PBE0-D4//rev-vdW-DF2 predicts that the sublimation Ti2(C5Me5)2F6(s) → Ti2(C5Me5)2F6(g) (molecular crystal, space group P21/c, Z = 6 in the primitive cell) (remark: the same calculation in rev-vdW-DF2 missed its lab check on differences between like compounds) has a static sublimation energy (no vibrations) of 123.7 kJ/mol, a sublimation enthalpy at 298 K (estimated as the static energy minus 2RT) of 118.7 kJ/mol and a D4 dispersion part of the static sublimation energy of 121.8 kJ/mol.
rev-vdW-DF2 predicts that solid Fe(C16H22Si2) (C16H22Si2 has SMILES C=C([Si](C)(C)[c-]1cccc1)[Si](C)(C)[c-]1cccc1) (molecular crystal, space group P21/c, Z = 4 in the primitive cell) (remark: this method missed its lab check on differences between like compounds; this functional's sublimation energies depend on the pseudopotentials) has a static sublimation energy (no vibrations) of 113.9 kJ/mol, a sublimation enthalpy at 298 K (estimated as the static energy minus 2RT) of 109.0 kJ/mol, an energy to separate the crystal into unrelaxed molecules of 117.9 kJ/mol and an energy change of a free molecule on relaxing from its shape in the crystal of -4.0 kJ/mol.
PBE0-D4//rev-vdW-DF2 gives solid Ru(C5Me5)(CO)2Cl (type: molecular crystal, space group: P-1, Z (primitive): 2, model: ordered (actual crystal disordered)) (remark: the same calculation in rev-vdW-DF2 missed its lab check on differences between like compounds) a static sublimation energy (no vibrations) of 101.2 kJ/mol, a sublimation enthalpy at 298 K of 96.1 kJ/mol and a D4 dispersion part of the static sublimation energy of 94.5 kJ/mol.
r2SCAN-D4//rev-vdW-DF2 gives the sublimation 1/2 Al2(C4H11OSi)2(CH2SiMe3)4(s) → AlC12H33OSi3(g) (C4H11OSi has SMILES C[Si](C)(C)C[O-], CH2SiMe3 has SMILES C[Si](C)(C)[CH2-]) (molecular crystal, space group P-1, Z = 2 in the primitive cell, hypothetical structure based on the Ga analogue) (remark: the same calculation in rev-vdW-DF2 missed its lab check on differences between like compounds) a static sublimation energy (no vibrations) of 200.2 kJ/mol and a sublimation enthalpy at 298 K of 194.7 kJ/mol.